Computed values

compound & system & functional & remark & C_Q (e²qQ/h) of ⁷¹Ga [MHz] & electric field gradient asymmetry parameter \\
\hline
glassy InGaZnO4 & Ga atom (bonded to 5 O; to 6 O without the defect; 2.13 Å from the defect) at an O vacancy (charge +2; the missing O was bonded to 2 In and 1 Ga; nearest metals Ga at 2.1 Å, In at 2.5 Å, In at 2.5 Å, Ga at 2.6 Å and Ga at 3.3 Å) & r²SCAN & such values missed their lab check; a learned potential made the glass & 17.4 & 0.78 \\